When ordered Hf$_{0.25}$Zr$_{0.75}$O$_2$ (P1, #1) is calculated with r²SCAN+rVV10, the mass per unit volume is 7.14 g cm⁻³, the energy above the convex hull of competing phases is 12 meV/atom and the crystal binding energy relative to isolated atoms is 7.76 eV per atom.